antifluorite lithium selenide in Fm-3m / PBEsol / theoretical lowest direct bandgap: 3.355 eV
zinc silicon nitride in R-3m / PBE+D3(BJ) / effective mass of electrons: 0.43 mₑ
L12 lanthanum tristannide, +1.5% uniaxial strain along [001] / r2SCAN / frequency of the lowest Γ-point optical mode (negative values denote imaginary frequencies): 35.47 cm-1
Hg4TeO7 in F-43m / PBE+rVV10L / near-Fermi-level density of states (DOS, window half-width ≈ 0.4 eV): 0.275 states/eV per atom